First-principles data

compound  symmetry  method  result
V2Sn2S7Se  #156  PBEsol+SOC  net magnetic moment 0.17 μB/atom
BaYTi2O6  #123  MACE-MPA-0 (machine-learned potential)  shear modulus (Hill average) 87.62 GPa; Young's modulus (Hill average) 225.6 GPa; elastic constant C11 295.7 GPa; elastic constant C12 126.8 GPa; elastic constant C13 105.5 GPa; elastic constant C33 323.8 GPa